Calculated properties

Q: What does EAM (force field) give for Al3 Ni5 (space group Cmmm) (+1% isotropic strain within the (100) plane)?
A: The energy relative to the unstrained cell is 0.566 meV/atom and the mean in-plane stress, positive in tension is 0.717 GPa.

Q: What does DFT (PBEsol) give for Ba1 Rb1 Sb1 (space group P6₃/mmc) (remark: doubtful: the gap is so narrow that the bands may be inverted)?
A: The electron effective mass is 0.24 electron masses.

Q: What does SevenNet-l3i5 (machine-learned potential) give for Li1 O6 P2 Ru1 (space group R3) (remark: doubtful: it relaxed to a cell whose proportions differ from the given one's by over 8%)?
A: The lowest optical phonon at the zone centre (negative if imaginary) is 46.03 cm⁻¹.

Task: estimate the DFT (PBEsol) result for Al4 N1 P2 Sb1 (space group P4̄m2).
Answer: volume 18.9 Å³ per atom

Task: estimate the r²SCAN+SOC result for F6 Fr1 Ru1 (space group R3̄).
Answer: magnetic moment 0.37 μB per atom

Q: What does SevenNet-l3i5 (machine-learned potential) give for Hf2 La1 Zn1 (space group P4/mmm) (remark: without LO-TO splitting)?
A: The highest zone-center phonon is 148 cm⁻¹.

Task: estimate the DFT (PBEsol) result for Cu2InBS4 (space group I-4).
Answer: shear modulus (Hill average) 37.98 GPa, Young's modulus (Hill average) 100.7 GPa, highest zone-centre vibration of the computed cell 595.1 cm⁻¹, energy of mixing from CuInS2 and CuBS2 in the I-42d structure 27.18 meV/atom, Poisson's ratio (Hill average) 0.325 and longitudinal speed of sound in a polycrystal 5.628 km/s

Q: What does DFT (PBEsol) give for Hg2Zn3S5 (space group R3m)?
A: The bulk modulus is 69 GPa.

Task: estimate the HSE06+BSE result for Rb4SeSO6 (space group P3m1).
Answer: binding energy of the lowest direct exciton 1.852 eV, energy of the lowest bright exciton 4.112 eV and refractive index at 589 nm with excitons 1.734

Task: estimate the GW (G0W0 from HSE06) result for InAl2As2P (space group P3m1).
Answer: calculated smallest direct gap 2.113 eV

Q: What does DFT (PBEsol) give for Ba1 Sn1 Sr1 (space group P4/nmm)?
A: The formation energy is -0.63 eV per atom.

Task: estimate the GAM result for Se2 Sn1 (space group I4̄2d) (-4.5% [110] uniaxial strain) (remark: without LO-TO splitting).
Answer: highest zone-center phonon 222 cm⁻¹

Q: What does RS-DDH give for B2 In1 N6 Sc2 Y1 (space group Cm)?
A: The calculated smallest direct gap is 1.723 eV.

Q: What does r2SCAN meta-GGA give for Br2 Cl1 F4 I1 Na4 (space group Amm2)?
A: The hole mass (harmonic mean over directions) is 2.220 m_e.

Q: What does r2SCAN meta-GGA give for LaAlSeS (space group Pm)?
A: The calculated smallest direct gap is 1.190 eV.

Q: What does r²SCAN+SOC give for Pd1 Sn3 Y2 (space group Cm) (cell parameters taken from Ca₂PdSn₃) (remark: doubtful: a control may not isolate what it is meant to, or may not be quite as described)?
A: The density of states within about 0.2 eV of the Fermi level is 0.449 states/eV per atom.